First-principles data

Q: What does r²SCAN give for TiSiO4 (#3) (uniaxial [010] strain of -2.4%) (remark: doubtful)?
A: The effective mass of electrons is 1.93 m₀.

Task: estimate the r2SCAN+D4 result for ordered Ga0.6Al0.4N (#160).
Answer: effective mass of electrons 0.24 m₀

Q: What does DFT-LDA give for In3BN4 (#156)?
A: The effective mass of electrons is 0.07 m₀.

Task: estimate the LAK result for SrPbHf2O6 (#25) (remark: doubtful).
Answer: effective mass of electrons 0.97 m₀